First-principles data

Q: What does HSE12s give for intermetallic Nb₄Co₃Ir₅ (space group P2/m) (remark: doubtful: the cell and its end members may not have kept one structure)?
A: The enthalpy of mixing ΔH_mix from the Fd3̄m end members NbCo₂ and NbIr₂ is -585.4 meV per atom.